Computed values

compound & system & method & remark & result \\
\hline
Cu₂O(100) representing native copper oxide (bridging OH density 5.6 nm⁻²) versus a-SiO₂ (OH density 4.1 nm⁻²) & initial uptake of dicarbonyl(methylcyclopentadienyl)(nitrosyl)molybdenum with no inhibitor, precursor partial pressure 10 Pa & transition-state theory on optB88-vdW//r2SCAN+rVV10 (no better than guessing on published processes) & r2SCAN+rVV10 missed its lab check on sticking probabilities; first steps on ideal surfaces, not a film's selectivity; one patch of a glass that a learned potential made; the limits are for a further step that takes 1 s or no time; the slab has a lower form; this approach missed its lab check on selectivity & lower limit of log10 of the uptake rate on oxidised Cu over that on SiO₂ at 150 °C -9.2; upper estimate of the log10 relative uptake rate, surface-oxidized Cu versus SiO₂, at 150 °C 1.9 \\
amorphous SiO₂ with 4.1 OH/nm² & reaction O-H* + Mo(cht)(CO)3 → O-Mo(CO)3(cht·H)* (Mo(cht)(CO)3 = tricarbonyl(cycloheptatriene)molybdenum) at a full inhibitor layer of trimethoxy(propyl)silane (bound by Si(nPr)(OMe)3 + H* → SiC5H13O2* + CH4O; 2.8 per nm²), less one molecule per cell,, surface cell area 1.45 nm², p = 10 Pa & transition-state theory on rev-vdW-DF2//r2SCAN+rVV10 & not checked against measurements; an unconfirmed saddle; one patch of a glass that a learned potential made; the product can fall back, so it assumes a further step that takes 1 s; the slab has a lower form; with estimated vibrations & log₁₀ of the net reaction rate per surface site (s⁻¹) at 150 °C, side reactions ignored -13.2; log₁₀ of the net reaction rate per surface site (s⁻¹) at 250 °C, side reactions ignored -13.4; log₁₀ of the net reaction rate per surface site (s⁻¹) at 350 °C, side reactions ignored -13.5 \\
thin melt-quenched TiN film on hcp Ru(112̄0) & layer atom density 45 per nm², sample mean (N = 2), simulation cell area 80 Å² & PBEsol + Boltzmann transport & the same calculation in r2SCAN missed its lab check; a learned potential made the layer; so thin a layer can crystallize, which makes the result depend on the cell & non-specularity 1 − p of electron scattering (0 if specular) 0.688; thickness-normalized surface resistivity contribution, Δρ·t per surface, thick film, current-direction average 5.32 μΩ cm nm; thickness-normalised excess resistivity Δρ·d for one surface of a thick film, current in the [0001] direction 3.06 μΩ cm nm; thickness-normalised excess resistivity Δρ·d for one surface of a thick film, current in the [11̄00] direction 7.58 μΩ cm nm \\
solid Co(C15H26P)(CO) (C15H26P has SMILES CCP(CC)CC[c-]1c(C)c(C)c(C)c1C) & molecular crystal, space group P212121, 4 formula units per primitive cell & rev-vdW-DF2 & - & dens. 1.363 g/cc; min(a, b, c) 7.015 Å; median(a, b, c) 13.892 Å; largest of the lattice parameters a, b and c 16.211 Å \\